Computed values

| Formula | Symmetry | Method | Electron effective mass [m0] |
|---|---|---|---|
| ScIn2BN4 | C2/m | DFT-r2SCAN | 0.14 |